First-principles data

## Mg2Zr2Ti(110) (I4/mmm, no. 139), 6.4 Å slab
HSE06 results
work function: 3.59 eV